Computed values

Ag4Tl4S6TeSe in P1 by PBEsol -> longest Se–neighbour distance in the first coordination sphere 2.675 Å
tetragonal Ca3YPt4 in I4/mmm by HSE06 -> B_0 78 GPa
orthorhombic HgAs2 in Pna2_1 by r2SCAN -> average volume per atom 27.6 Å³/atom
BaEu2Cu6Al3 in C2/m by TM -> net magnetic moment μ 1.18 μB/atom